{"formula": "Sn2Ge3Si3", "sg": "#6", "case": "neutral antisite germanium on the tin sublattice (GeSn) (site 1 of 2), 32-atom cell, μi = μi(pure element)", "xc": "SevenNet-0 (machine-learned potential)", "ΔEf [eV]": -0.31}
{"formula": "tin disulfide", "case": "neutral antisite sulfur on the tin sublattice (SSn) in a sheet, 36-atom host supercell, Sn-rich regime", "xc": "DFT (PBE)", "ΔEf [eV]": 3.54}
{"formula": "Hf2ZrTiN4", "sg": "#10", "case": "neutral antisite hafnium on the zirconium sublattice (HfZr), 32-atom cell, μi = μi(pure element)", "xc": "SevenNet-0 (machine-learned potential)", "ΔEf [eV]": -0.25}
{"formula": "Mg3Cd3S5Se", "sg": "#156", "case": "neutral hydrogen in an interstitial position (H_i), 36-atom cell, μi = μi(pure element)", "xc": "MACE-MPA-0+D3(BJ) (machine-learned potential)", "ΔEf [eV]": 0.82}